DFT results

With r²SCAN on HSE06 geometries, we obtain for substitutional yttrium on the hafnium site adjacent to substitutional fluorine on the oxygen site (Y(Hf)–F(O)) in hafnium(IV) silicate (space group I41/amd, #141) (charge -1, spin 1/2, about Cs symmetry, nucleus: O with 1 Si at 1.64 Å and 2 Hf at 2.08 to 2.28 Å, 1.64 Å from the atom with the most spin, mean of 2 alike) (remark: this charge is never the stable one; in a test radical the isotropic part was over 25% off the all-electron value) an isotropic ¹⁷O hyperfine coupling a of -58.8 MHz and an axial ¹⁷O hyperfine coupling b (A∥ = a + 2b) of -8.42 MHz.
Calculations on substitutional yttrium on the zirconium site adjacent to substitutional silicon on the zirconium site (Y(Zr)–Si(Zr)) in baddeleyite (zirconium(IV) oxide) (charge 0, spin 1/2, about C1 symmetry, nucleus: O with 3 Zr at 2.10 to 2.22 Å and 1 O at 2.18 Å, 2.18 Å from the atom with the most spin) with hybrid DFT (HSE06) (remark: a lower, rearranged state exists) yield an isotropic ¹⁷O hyperfine coupling a of -58.3 MHz, an axial ¹⁷O hyperfine coupling b (A∥ = a + 2b) of -56.9 MHz, a quadrupole coupling eQVzz/h of ¹⁷O of -6.22 MHz, a field-gradient asymmetry η of 0.39, a net spin on the atom (in its Voronoi cell) of 0.354 electrons and a net s spin on the atom (in its PAW sphere) of 0.010 electrons.
Calculations on the hydrogen interstitial adjacent to an aluminum vacancy (H(i)–V(Al)) in theta-aluminum(III) oxide (charge +1, spin 3/2, on the Al site with 4 O at a mean 1.77 Å, about Cs symmetry, nucleus: O with 2 Al at 1.91 Å, with the most spin) with PBEsol on HSE06 geometries yield an isotropic ¹⁷O hyperfine coupling a of -10.7 MHz, an axial ¹⁷O hyperfine coupling b (A∥ = a + 2b) of -35.4 MHz, a quadrupole coupling eQVzz/h of ¹⁷O of -12.0 MHz and a net spin on the atom (in its Voronoi cell) of 0.793 electrons.
Calculations on substitutional zinc on the tin site adjacent to substitutional tantalum on the tin site (Zn(Sn)–Ta(Sn)) in rutile tin(IV) oxide (space group P42/mnm, #136) (charge 0, spin 1/2, about Cs symmetry, nucleus: O with 2 Sn at 2.14 to 2.17 Å and 1 Zn at 2.27 Å, with the most spin) with DD-PBE0 on HSE06 geometries yield an isotropic ¹⁷O hyperfine coupling a of -50.8 MHz, an axial ¹⁷O hyperfine coupling b (A∥ = a + 2b) of -133 MHz, a quadrupole coupling eQVzz/h of ¹⁷O of -14.0 MHz and a net spin on the atom (in its Voronoi cell) of 0.919 electrons.
Calculations on Si on Y's site in cubic Y2O3 (space group Ia-3) (charge 0, spin 1/2, on the Y site with 6 O at a mean 2.28 Å, about C1 symmetry, nucleus: O with 4 Y at 2.23 to 2.30 Å, 4.26 Å from the atom with the most spin, mean of 2 alike) with hybrid DFT (HSE06) (remark: this charge is never the stable one) yield an isotropic ¹⁷O hyperfine coupling a of -17.7 MHz, an axial ¹⁷O hyperfine coupling b (A∥ = a + 2b) of -3.33 MHz, a quadrupole coupling eQVzz/h of ¹⁷O of -1.00 MHz, a field-gradient asymmetry η of 0.34, a net spin on the atom (in its Voronoi cell) of 0.064 electrons and a net s spin on the atom (in its PAW sphere) of 0.002 electrons.
With PBEsol on HSE06 geometries, we obtain for substitutional chromium on the titanium site (Cr(Ti)) in anatase titanium(IV) oxide (charge +1, spin 1/2, about Cs symmetry, nucleus: O with 3 Ti at 1.92 to 2.00 Å, 4.1 Å from the atom with the most spin, mean of 2 alike) an isotropic ¹⁷O hyperfine coupling a of 0.24 MHz, an axial ¹⁷O hyperfine coupling b (A∥ = a + 2b) of 0.24 MHz, a quadrupole coupling eQVzz/h of ¹⁷O of -0.87 MHz and a net spin on the atom (in its Voronoi cell) of -0.002 electrons.
Calculations on the lithium interstitial adjacent to substitutional titanium on the hafnium site (Li(i)–Ti(Hf)) in monoclinic hafnium(IV) oxide (space group P21/c, #14) (charge 0, spin 1/2, about C1 symmetry, nucleus: O with 1 Ti at 2.12 Å and 3 Hf at 2.13 to 2.22 Å, 2.12 Å from the atom with the most spin) with PBEsol on HSE06 geometries yield an isotropic ¹⁷O hyperfine coupling a of 2.40 MHz, an axial ¹⁷O hyperfine coupling b (A∥ = a + 2b) of -1.95 MHz, a quadrupole coupling eQVzz/h of ¹⁷O of 0.86 MHz and a net spin on the atom (in its Voronoi cell) of 0.016 electrons.
With DD-PBE0 on HSE06 geometries, we obtain for substitutional ruthenium on the titanium site (Ru(Ti)) in antiferrodistortive strontium titanium trioxide (charge +1, spin 3/2, about C1 symmetry, nucleus: O with 1 Ru at 1.90 Å, 1 Ti at 2.09 Å and 2 Sr at 2.72 Å, 1.9 Å from the atom with the most spin) (remark: some of the distortion may be the host's own) an isotropic ¹⁷O hyperfine coupling a of -3.42 MHz, an axial ¹⁷O hyperfine coupling b (A∥ = a + 2b) of 5.36 MHz, a quadrupole coupling eQVzz/h of ¹⁷O of -4.28 MHz and a net spin on the atom (in its Voronoi cell) of 0.183 electrons.
Calculations on Al on Mg's site next to B on Mg's site in MgO (space group Fm-3m) (charge +1, spin 1/2, about Cs symmetry, nucleus: O with 1 B at 1.53 Å and 5 Mg at 2.09 to 2.38 Å, 1.53 Å from the atom with the most spin) with PBEsol on HSE06 geometries yield an isotropic ¹⁷O hyperfine coupling a of -71.7 MHz, an axial ¹⁷O hyperfine coupling b (A∥ = a + 2b) of -4.65 MHz, a quadrupole coupling eQVzz/h of ¹⁷O of -4.25 MHz and a net spin on the atom (in its Voronoi cell) of 0.039 electrons.
With hybrid DFT (HSE06), we obtain for N on O's site next to interstitial H in alpha-quartz GeO2 (space group P3121) (charge +1, spin 1/2, about C1 symmetry, nucleus: O with 2 Ge at 1.73 to 1.75 Å, 2.77 Å from the atom with the most spin) an isotropic ¹⁷O hyperfine coupling a of -5.00 MHz, an axial ¹⁷O hyperfine coupling b (A∥ = a + 2b) of -4.68 MHz, a quadrupole coupling eQVzz/h of ¹⁷O of -7.48 MHz, a field-gradient asymmetry η of 0.50, a net spin on the atom (in its Voronoi cell) of 0.023 electrons and a net s spin on the atom (in its PAW sphere) of 0.001 electrons.
With DD-PBE0 on HSE06 geometries, we obtain for substitutional tantalum on the hafnium site adjacent to substitutional nitrogen on the oxygen site (Ta(Hf)–N(O)) in hafnium zirconate (space group Pc, #7) (polar orthorhombic phase, Hf and Zr in alternate (001) planes, charge -1, spin 1/2, on the O site with 2 Hf and 2 Zr at a mean 2.19 Å, about C1 symmetry, nucleus: O with 1 Ta at 2.07 Å, 1 Zr at 2.13 Å and 1 Hf at 2.15 Å, 2.07 Å from the atom with the most spin) an isotropic ¹⁷O hyperfine coupling a of 4.03 MHz, an axial ¹⁷O hyperfine coupling b (A∥ = a + 2b) of -2.70 MHz, a quadrupole coupling eQVzz/h of ¹⁷O of 2.35 MHz and a net spin on the atom (in its Voronoi cell) of 0.033 electrons.
Calculations on interstitial Ir in α-quartz SiO2 (space group P3221) (charge +2, spin 1/2, about C1 symmetry, nucleus: O with 2 Si at 1.61 to 1.62 Å, 3.5 Å from the atom with the most spin) with r²SCAN on HSE06 geometries (remark: in a test radical the isotropic part was over 25% off the all-electron value) yield an isotropic ¹⁷O hyperfine coupling a of -2.12 MHz and an axial ¹⁷O hyperfine coupling b (A∥ = a + 2b) of -1.18 MHz.
Calculations on substitutional manganese on the zinc site (Mn(Zn)) in B4 zinc monoxide (charge 0, spin 5/2, about C3v symmetry, nucleus: O with 4 Zn at 1.97 to 1.99 Å, 3.21 Å from the atom with the most spin) with hybrid DFT (HSE06) yield an isotropic ¹⁷O hyperfine coupling a of -0.59 MHz, an axial ¹⁷O hyperfine coupling b (A∥ = a + 2b) of -0.39 MHz, a quadrupole coupling eQVzz/h of ¹⁷O of 0.12 MHz, a net spin on the atom (in its Voronoi cell) of 0.005 electrons and a net p spin on the atom (in its PAW sphere) of 0.002 electrons.
Calculations on substitutional yttrium on the zirconium site adjacent to substitutional yttrium on the zirconium site (Y(Zr)–Y(Zr)) in zirconium(IV) silicate (space group I41/amd, #141) (charge -1, spin 1/2, about Cs symmetry, nucleus: O with 1 Si at 1.60 Å and 2 Zr at 2.15 to 2.30 Å, 2.65 Å from the atom with the most spin, mean of 2 alike) with DD-PBE0 on HSE06 geometries yield an isotropic ¹⁷O hyperfine coupling a of -2.71 MHz, an axial ¹⁷O hyperfine coupling b (A∥ = a + 2b) of -8.44 MHz and a net spin on the atom (in its Voronoi cell) of 0.046 electrons.
With PBEsol on HSE06 geometries, we obtain for the oxygen self-interstitial adjacent to substitutional zirconium on the lanthanum site (O(i)–Zr(La)) in A-lanthanum sesquioxide (charge 0, spin 1/2, about Cs symmetry, nucleus: O with 1 O at 2.12 Å and 5 La at 2.42 to 2.99 Å, with the most spin) (remark: this charge is never the stable one) an isotropic ¹⁷O hyperfine coupling a of -77.0 MHz, an axial ¹⁷O hyperfine coupling b (A∥ = a + 2b) of -66.1 MHz, a quadrupole coupling eQVzz/h of ¹⁷O of -6.62 MHz and a net spin on the atom (in its Voronoi cell) of 0.444 electrons.
Calculations on N on O's site next to Ti on In's site in bixbyite In2O3 (space group Ia-3) (charge +1, spin 1/2, on the In site with 6 O at a mean 2.19 Å, about C1 symmetry, nucleus: O with 4 In at 2.14 to 2.23 Å, 2.87 Å from the atom with the most spin) with r²SCAN on HSE06 geometries (remark: this charge is never the stable one; in a test radical the isotropic part was over 25% off the all-electron value) yield an isotropic ¹⁷O hyperfine coupling a of -8.48 MHz and an axial ¹⁷O hyperfine coupling b (A∥ = a + 2b) of -5.98 MHz.
With DD-PBE0 on HSE06 geometries, we obtain for substitutional oxygen on the nitrogen site adjacent to substitutional oxygen on the nitrogen site (O(N)–O(N)) in 2H-aluminium nitride (charge -1, spin 1/2, about C1 symmetry, nucleus: O with 3 Al at 1.79 to 1.85 Å, part of the defect, 3.8 Å from the atom with the most spin) (remark: this charge is never the stable one; rough, as it's sensitive to the k-mesh) an isotropic ¹⁷O hyperfine coupling a of -6.17 MHz and an axial ¹⁷O hyperfine coupling b (A∥ = a + 2b) of -0.14 MHz.